monoclinic Ba2Bi2O5 in P2_1/c, Sn dopant on a Bi site | DD-RSH-CAM | transition level above valence band (+1/-1) 2.42 eV | transition level below conduction band (+1/-1) 1.40 eV